First-principles data

[PBEsol] hexagonal WTaSi2 (P-6m2, no. 187), in the unit cell of WMoSi2: density of states within about 0.2 eV of the Fermi energy = 0.524 states/eV per atom, average vF = 4.759 10⁵ m/s, ħω_p (directional average) = 5.087 eV, intraband plasma frequency ωp (E ∥ ab) = 4.909 eV, unscreened plasma frequency along c = 5.427 eV, product of resistivity and electron mean free path, averaged over directions = 10.23 10⁻¹⁶ Ω m²
[PBEsol] Ag2CdVTe4 (I-42m), -1.5% uniaxial strain along [001], other dimensions held: density of states within about 0.2 eV of the Fermi energy = 0.372 states/eV per atom, spin polarization P close to the Fermi level = 98.93 %, largest single-site spin moment (m_max) = 1.190 Bohr magnetons, strain energy Es = 1.098 meV/atom, stress along the uniaxial loading direction (positive for tension) = -0.822 GPa